Simulation summary

| Formula | System | Functional | Remark | Result |
|---|---|---|---|---|
| bare (-111) surface of the monoclinic polymorph of HfO2 | ordered monolayer of the thiol C6H5F9S (R-SH → RS* + H*, R = 1H,1H,2H,2H-perfluorohexyl, H* on a surface anion) | optB88-vdW on rev-vdW-DF2 geometries | this kind of calculation missed its lab check; at one density or more, protons moved, so the layer isn't quite the equation's product | packing density with the lower energy per molecule (2.29 vs. 3.44) 2.29 molecules/nm² |
| clean Mo(110) | ordered monolayer of the phosphonic acid C12H11O3P (R-PO(OH)2 → RPO3H* + ½ H2, R = biphenyl-4-yl) | optB88-vdW on rev-vdW-DF2 geometries | this kind of calculation missed its lab check | coverage Γ of lowest E per molecule (tested at 3.58, 4.09 and 4.77) 4.77 molecules/nm² |
| clean Co(0001) | ordered monolayer of the phosphonic acid C6H7O3P (R-PO(OH)2 → RPO3* + H2, R = phenyl) | r²SCAN+rVV10 on rev-vdW-DF2 geometries | this kind of calculation missed its lab check | coverage Γ of lowest E per molecule (tested at 3.17, 3.81 and 4.76) 4.76 molecules/nm² |
| clean Cu(111) | ordered monolayer of the alkyne C14H26 (R-C≡CH → RCC* + ½ H2, R = dodecyl) | rev-vdW-DF2 | this kind of calculation missed its lab check | coverage Γ of lowest E per molecule (tested at 3.64, 4.55 and 5.21) 3.64 molecules/nm² |
| clean alpha-Al2O3 (0001) | ordered monolayer of the phosphonic acid C10H6F17O3P (R-PO(OH)2 → RPO3H* + H*, R = 1H,1H,2H,2H-perfluorodecyl, H* on a surface anion) | rev-vdW-DF2 | this kind of calculation missed its lab check; at one density or more, protons moved, so the layer isn't quite the equation's product; at one density or more, includes a rearrangement of the surface | coverage Γ of lowest E per molecule (tested at 2.04, 2.56 and 3.41) 2.56 molecules/nm² |
| clean Ru(0001) | ordered monolayer of the thiol C12H23F3S (R-SH → RS* + ½ H2, R = 12,12,12-trifluorododecyl) | BEEF-vdW on rev-vdW-DF2 geometries | this kind of calculation missed its lab check | coverage Γ of lowest E per molecule (tested at 3.17, 3.97 and 4.54) 3.97 molecules/nm² |
| bare Cu2O(111) | ordered monolayer of the phosphonic acid C10H6F17O3P (R-PO(OH)2 → RPO3H* + H*, R = 1H,1H,2H,2H-perfluorodecyl, H* on a surface anion) | optB88-vdW on rev-vdW-DF2 geometries | this kind of calculation missed its lab check; a non-stoichiometric surface may be more stable; at one density or more, includes a rearrangement of the surface; at one density or more, a proton has passed between the heads, so the equation gives their average form; at one density or more, protons moved, so the layer isn't quite the equation's product | coverage Γ of lowest E per molecule (tested at 1.61, 2.15 and 3.23) 3.23 molecules/nm² |
| clean W(110) | ordered monolayer of the phosphonic acid C11H25O4P (R-PO(OH)2 → RPO3H* + ½ H2, R = 11-hydroxyundecyl) | BEEF-vdW on rev-vdW-DF2 geometries | this kind of calculation missed its lab check | coverage Γ of lowest E per molecule (tested at 3.54, 4.04 and 4.72) 4.72 molecules/nm² |
| hydroxylated α-quartz SiO2(0001) (9.7 geminal silanols/nm²) | ordered monolayer of the silanetriol C10H7F17O3Si (O-H* + R-Si(OH)3 → O-Si(OH)2R* + H2O, R = 1H,1H,2H,2H-perfluorodecyl) | r²SCAN+rVV10 on rev-vdW-DF2 geometries | this kind of calculation missed its lab check; the silanes aren't cross-linked | packing density with the lower energy per molecule (2.44 vs. 3.25) 2.44 molecules/nm² |